With PET-OMat-S+D3(BJ) (machine-learned potential), we obtain for a nickel dopant on a rhodium site (NiRh) in RhAsS [Pca2<sub>1</sub>] (1/8 substitution) a substitution energy of 0.96 eV. With r2SCAN, we obtain for an indium dopant on an iridium site (InIr) in Mn<sub>2</sub>IrRhCo<sub>2</sub>Al<sub>2</sub> [P-4m2] (1/4 substitution) a substitution energy of 1.71 eV. Calculations on a platinum dopant on an iridium site (PtIr) in TaIrGe [F-43m] (1/8 substitution) with revTPSS (remark: doubtful: it includes the strain energy of another functional's geometry) yield a substitution energy of 1.04 eV. Calculations on a palladium dopant on a rhodium site (PdRh) in IrRhNi<sub>2</sub> [I-4m2] (1/9 substitution) with PBEsol yield a substitution energy of 0.45 eV.